| Crystal | Symmetry | Theory | Remark | Result |
|---|---|---|---|---|
| Ta2Ag2MgBaO8 | P-3 | PBEsol | doubtful | hole mass (harmonic mean over directions) 3.017 m_e |
| AlSrBr6 | Fm-3m | AM05 | - | formation energy -1.37 eV/atom |
| CdAu4Hf | C2/m | GAM | - | volume 19.5 Å³/atom |
| FeNiAl2 | P4/mmm | PBEsol | - | density of states within about 0.2 eV of the Fermi level 0.573 states/eV per atom; mean Fermi velocity 3.114 10⁵ m/s |